Compound; Space group; Case; Method; Result
Ta2W3S9Se; R3m, rhombohedral; neutral W vacancy defect (v_W) (site 3 of 3), 45-atom cell; r2SCAN+rVV10+SOC; DOS near EF (about ±0.4 eV) 0.314 states/eV per atom
La4Pd3Rh; Cm, monoclinic; -; r2SCAN; "mean Rh–neighbor distance (9 nearest neighbors) 3.080 angstrom; mean Pd–neighbor distance (9 nearest neighbors) 3.087 angstrom"
Mg5Zn (11-20); P-6m2, hexagonal; 6.3 Å film; r2SCAN; "avg. NN distance rNN 2.892 angstrom; distance between the top and bottom atomic planes of the slab 4.655 angstrom; min. internuclear distance 2.598 angstrom"
hexagonal close-packed Ru; -; substitutional Lu atom (Lu_Ru), 1 in 36; PBEsol; DOS near EF (about ±0.4 eV) 0.844 states/eV per atom
MgZrTiO5 (001); C2/m, monoclinic; 10.2 Å film; r2SCAN; ionization potential (IP) 6.0 eV
Ag3In; Pmmn; (100) surface, 7.1 Å film; r2SCAN; work function Φ 4.4 eV
Sr3Au9Ag2; C2/m, monoclinic; Ni substitutional on Au (Ni_Au) (8-fold site), 1 in 18; PBEsol; ΔE_sub 0.7 eV
Rb2LiIrH6; P-3m1, trigonal; -; PBEsol; softest optical mode frequency at q = 0 (negative if unstable) 58.05 cm-1